Zn8AuMg3 (space group R3m, #160); WC; density of states N(E) averaged over approximately E_F ± 0.4 eV: 0.255 states/eV per atom